Computed values

amorphous indium-zinc oxide (1:1 In:Zn), O atom (bonded to 1 In and 2 Zn; 3.04 Å from the defect) at an O vacancy (charge +2; the missing O was bonded to 1 In and 2 Zn; nearest metals Zn at 2.0 Å, Zn at 2.1 Å, In at 2.2 Å, Zn at 3.4 Å and Zn at 3.6 Å)
functional: DFT-r2SCAN
remark: not checked against measurements; a learned potential made the glass; without the cell's charged background, about 0.2 eV higher per unit of positive charge; with the core hole its sign may differ
O 1s BE shift (initial state only) vs. mean O BE of the defect-free film: 0.15 eV
O 1s BE shift (initial state only, same atom, defective minus pristine): 0.19 eV

clean tantalum (110) surface, reaction SiH2Cl* → SiH2* + Cl* (further dissociation; following SiH2Cl2 → SiH2Cl* + Cl*; the grafted Si is bonded to three Ta of the surface), 1.23 nm² simulation cell
functional: transition-state theory on rev-vdW-DF2//r²SCAN+rVV10
remark: not checked against measurements; its electronic state is in doubt
log k (base 10, s⁻¹), 100 °C: 7.9
log k (base 10, s⁻¹), 200 °C: 9.0
log k (base 10, s⁻¹), 300 °C: 9.7
log k (base 10, s⁻¹), 400 °C: 10.2

hydroxylated w-ZnO(0001) with a bridging OH coverage of 5.6 nm⁻², Cl atom (in Cl2Ga; bonded to Ga, and to Zn of the surface) of the adsorbed product of the step O-H* + GaCl3 → O-GaCl2* + HCl, adsorption density 0.92 nm⁻²
functional: r²SCAN on r²SCAN+rVV10 geometries
remark: the slab has an unscreened polarization field; the product may have lower forms
ground-state Bader charge of Cl: -0.65 e
Bader charge of Cl with the core hole (hole charge included): 0.04 e
Bader electrons gained by the adsorbate upon core-hole creation (overestimates the charge transfer): 0.25

first transition state in the aqueous cleavage of the Si-O bond of Si(CH2SiH3)(OH)2-OSiH3 (a cluster model of a low-k film or a silane's monolayer) by HF2⁻, 3 further explicit waters, etchant at 1 mol/L, associative path; at this point: Si-F forms
functional: B3LYP-D4/C-PCM
Si–O(leaving group) distance: 1.705 Å
magnitude of the imaginary vibrational frequency: 112 1/cm
d(Si–F) of the forming bond: 2.087 Å
angle of the bond being formed to the leaving-group bond: 176 deg

hydroxylated β-Ga2O3(010) surface (5.8 terminal OH nm⁻², 5.8 bridging OH nm⁻²), reaction O-Sn(iPr)(NMe2)2* + H2O → O-Sn(iPr)(NMe2)(OH)* + HNMe2 (co-reactant's ligand exchange; following O-H* + Sn(iPr)(NMe2)3 → O-Sn(iPr)(NMe2)2* + HNMe2; the grafted Sn is bonded to one O and two OH of the surface), 1.37 nm² simulation cell
functional: RPBE//r²SCAN+rVV10
remark: r2SCAN+rVV10 missed its lab check on barriers; a barrierless path may exist; a higher saddle may lie on the way; other bonds change too; the barrier may be largely the molecule's release from another site; the path ends above the lowest product, and the step's own rise may be far lower; the reference surface relaxed to a lower form
overall reaction barrier, maximum energy rise from any state to a subsequent state, including product desorption: 0.06 eV

amorphous In-Ga-Zn oxide (In:Ga:Zn = 5:1:3), interstitial H (charge +1)
functional: DFT-r2SCAN
remark: not checked against measurements; a learned potential made the glass; without the cell's charged background, about 0.2 eV higher per unit of positive charge; with the core hole its sign may differ; some sites aren't minima in HSE06; some sites include a lasting rearrangement of the glass
defect-induced change in the average initial-state 1s binding energy of the same non-hydroxyl oxygen atoms within 4 Å of the defect (mean across 25 sites): 0.07 eV
initial-state O 1s ⟨E_B(with defect) − E_B(without defect)⟩ over the same non-OH O atoms within 4 Å of the defect (minimum of 25 sites): -0.13 eV
defect-induced change in the average initial-state 1s binding energy of the same non-hydroxyl oxygen atoms within 4 Å of the defect (maximum across 25 sites): 0.16 eV

NiSi in Pnma, randomly placed Al atoms on Si sites, 6.2 per 100 lattice sites, or 12% of the Si sites
functional: DFT-PBEsol
density: 6.02 g/cc
(V − V_perfect)/V_perfect at equal number of lattice sites (uncertainty ≥ 0.5 pp): 1.0 %

β-Si3N4, Ta_Si center, q = -1
functional: DFT-r2SCAN
remark: such values missed their lab check; the ground state's spin is unsure
initial-state Si 2p core-level binding-energy shift relative to the perfect crystal, averaged over 2 atoms 3.1 Å from the defect center: -0.92 eV
N 1s binding energy shift relative to defect-free bulk in the initial-state approximation (single atom 3.2 Å from the defect centre): -0.82 eV
silicon 2p initial-state core-level shift (CLS) in binding energy with respect to the pristine crystal, for the one atom with the lower value among 2 inequivalent types 3.3 Å from the center of the defect: -0.52 eV
initial-state ΔE_B(Si 2p) w.r.t. perfect crystal (avg. of 2 atoms at r = 3.3 Å from defect center, higher-valued of 2 site types at this r): -0.45 eV
N 1s binding energy shift relative to defect-free bulk in the initial-state approximation (single atom 3.4 Å from the defect centre): -0.29 eV
initial-state N 1s core-level binding-energy shift relative to the perfect crystal, averaged over 2 atoms 4.3 Å from the defect center: -0.84 eV

amorphous multicomponent oxide with In, Ga and Zn cations in a mole ratio of 1:3:6, O atom (bonded to 1 In and 3 Zn; 2.86 Å from the defect) at an O vacancy holding two H (charge +2; as one H on metal and a hydroxyl; the missing O was bonded to 4 Zn; nearest metals Zn at 1.8 Å, Zn at 2.1 Å, Zn at 2.7 Å, Zn at 2.9 Å and Ga at 3.5 Å)
functional: HSE06 on r²SCAN geometries
remark: such values missed their lab check; a learned potential made the glass; the sign means little, as η is near 1
¹⁷O quadrupole coupling C_Q (eQV_zz/h): -1.96 MHz

amorphous HfO2 with 6.7 OH per nm², N atom (in C6H18N3Zr; bonded to 2 C and Zr; one of 3 alike) of the adsorbed product of the step O-H* + Zr(NMe2)4 → O-Zr(NMe2)3* + HNMe2, coverage 0.84 per nm²
functional: r²SCAN ΔSCF on r²SCAN+rVV10 geometries
remark: not checked against measurements; one small patch, and a learned potential made the glass; the product may have lower forms
ΔBE(N 1s) relative to N bound to 2 C and Zr in Zr(NMe2)4(g): -1.01 eV
ΔE_initial(N 1s) relative to N bonded to 2 C and Zr in Zr(NMe₂)₄(g): -0.07 eV
ΔE_FS, final-state part of the N 1s CLS referenced to N bound to 2 C and Zr in gaseous Zr(N(CH3)2)4: -0.94 eV

transition state for the gas-phase protolysis reaction SiCl(OH)3 + H2O → Si(OH)4 + HCl, reaction path with 2S+1 = 1
functional: ωB97X-D3(BJ)
magnitude of the imaginary vibrational frequency: 101 1/cm
overall charge on the first reactant's atoms by Hirshfeld (stockholder) partitioning: -0.31 e

Ir in Fm-3m, cleavage through a sheet of Pb on Ir sites in the (111) plane, 3.91 Pb per nm² or 1 per 4 primitive cells of the plane, neutral cell, cut between atomic planes 2.22 Å apart
functional: RPBE on rescaled r²SCAN geometries
remark: not checked against measurements
W_sep(with Pb) − W_sep(pure) per Pb atom for rigid cleavage: -1.69 eV
critical stress σ_c for rigid cleavage, estimated at the r²SCAN peak-stress opening: 27.9 GPa
relative change in peak traction compared with the pure crystal, estimated at the r2SCAN peak opening: -25.2 %

ZrHfO4 in #7, Si_Hf–V_O, polar orthorhombic phase, Hf and Zr in alternate (001) planes, charge +1, spin 1/2, on the O site with 2 Hf and 2 Zr at a mean 2.19 Å, about C1 symmetry, nucleus: Hf with 6 O at 2.02 to 2.28 Å, with the most spin
functional: PBEsol on HSE06 geometries
remark: hardly checked against measurements for such a metal; this charge is never the stable one; the isotropic part lacks core polarization
A_iso(¹⁷⁷Hf): 130 MHz
axial part (A∥ − A_iso)/2 of the ¹⁷⁷Hf hyperfine tensor: 10.8 MHz

bixbyite In2O3 in #206, Si_In–Si_In, minimum-energy configuration at every charge state
functional: DFT-HSE06
remark: not checked against measurements
ΔE_f (q = +2, E_F = E_VBM) at a hydrostatic volume change ΔV/V_0 = -1.5%: -290 meV
ΔE_f (q = +2, E_F = E_VBM) at a hydrostatic volume change ΔV/V_0 = +1.5%: 262 meV
strain-induced change in formation energy of the defect in charge state +2 with the Fermi level at the valence band maximum, most favourable orientation, (001) biaxial strain of -2%: -569 meV
strain-induced change in formation energy of the defect in charge state +2 with the Fermi level at the valence band maximum, most favourable orientation, (001) biaxial strain of +2%: 153 meV
ΔE_form (-1% strain, uniaxial stress ∥ [110], q = +2, E_F at VBM, most stable orientation): -120 meV
ΔE_form (+1% strain, uniaxial stress ∥ [110], q = +2, E_F at VBM, most stable orientation): -33 meV

amorphous multicomponent oxide with In, Ga and Zn cations in a mole ratio of 1:1:4, O vacancy holding one H (charge 0; as H on metal; the missing O was bonded to 1 Ga and 2 Zn; nearest metals Zn at 1.7 Å, Ga at 1.8 Å, Zn at 2.1 Å, Zn at 3.1 Å and Zn at 3.2 Å)
functional: LAK on r²SCAN geometries
remark: not checked against measurements; a learned potential made the glass; it may ionize in a larger cell; this form is never the stable one in HSE06
standard deviation of the full EPR spectrum due to In, Ga and H hyperfine splittings: 118.2 mT
overall ESR hyperfine broadening from In, Ga and H nuclei (standard deviation σ, single dominant nucleus excluded): 13.4 mT
unpaired-spin participation ratio relative to the cell size (about 160 atoms): 0.034

C in #227, tin impurity on a carbon site at a pure-edge Lomer dislocation, Burgers vector 1/2⟨110⟩, line along ⟨110⟩, glide plane (001), core structure: 5/7 ring, one defect per 10.1 Å of line
functional: DFT-r2SCAN
remark: the crystal between the cell's cores is strongly sheared
shortest interatomic distance from Sn in the bulk crystal (charge state 0): 1.88 Å
Löwdin charge of Sn in the bulk, charge state 0: 1.38 e
ΔV_rel (bulk, q = 0): 17.1 Å³

perovskite SrHfO3 with 2 Na for Sr and 1 O vacancy in 8 formula units, lowest arrangement found, stress-free, space group Pm, pseudocubic axes a ≤ b ≤ c, single domain at 0 K and fixed strain
functional: DFT-PBEsol
remark: the same calculation in r2SCAN+rVV10 missed its lab check
average static dielectric constant: 27.8
static relative permittivity along the a axis: 28.2
static relative permittivity along the b axis: 26.1
zero-frequency relative permittivity for E ∥ c: 29.2

BiSbTe3 in #10, P_Te center, ordered alloy, 2n, first shell of 1 Sb plus 2 Bi averaging 3.04 Å
functional: DD-RSH-CAM
P–Sb nearest-neighbour bond length for charge -1: 2.61 Å
off-centre displacement of the P atom at charge -1: 0.19 Å

amorphous Ga-Zn oxide (Ga:Zn = 5:1), Ga atom (with a share of the trapped electrons; neighbours O at 1.84, 1.91 and 1.95 Å; nearest metal Ga at 2.39 Å; 2.47 Å from the defect) at interstitial H (charge -1; as a hydroxyl; nearest metals Ga at 2.3 Å, Ga at 2.5 Å, Ga at 2.6 Å, Zn at 2.7 Å and Ga at 2.9 Å)
functional: r²SCAN ΔSCF
remark: not checked against measurements; a learned potential made the glass; metals trap two of the electrons; without the cell's charged background, about 0.2 eV higher per unit of positive charge
Ga 2p XPS binding energy shift vs. the mean over Ga atoms in the defect-free film: -0.42 eV

Si2CN4 in #41, W_C center
functional: DFT-HSE06
W–N nearest-neighbour bond length for charge -4: 1.79 Å
off-centre displacement of the W atom at charge -4: 1.56 Å

HF-mediated Si–N bond breaking with H3O⁺ participation in the SiF3-NHSi(NH2)3 cluster model of SiN_x in aqueous media, 3 additional explicit water molecules, 1 M preassociated etchant, associative pathway
functional: PBE0-D3(BJ)/SMD//B3LYP-D4
remark: this method missed its lab check; the change with temperature is unreliable; ωB97M-V's Si-N barriers are far below those from measured etch rates
per-bond log10 TST rate (rate in s⁻¹) for 1 M preassociated etchant at T = 80 °C: 7.5

protolytic elimination of HBr from BBr(OH)2 + H2O to form B(OH)3 in the gas phase
functional: ωB97X-D3(BJ)
change in entropy from reactants to products at 298 K and 1 bar: -13.6 J/(mol K)
vibrational zero-point term in Δ_rH: -2.5 kJ/mol

V(110)–W(110) contact (bcc/bcc), sequence from the lowest layer up, 9:8 near-coincidence of surface cells, strains within 0.1%, 19° rotation between one crystal's close-packed rows and the next's
functional: LDA + Landauer transport
remark: the same calculation in r2SCAN missed its lab check; an idealized interface; its magnetic state is unsure
spin-up resistance-area product: 2.46 fΩ m²
spin-down resistance-area product: 2.46 fΩ m²

VSi2 in #180, V_Si–C complex, 5 Si and 5 V around the carbon atom
functional: DFT-r2SCAN
smallest ħω of the three localized C modes in a rigid host lattice: 21 meV
C LVM energy (middle of 3 modes, fixed host): 28 meV
highest vibrational mode energy ħω of C (host atoms fixed): 33 meV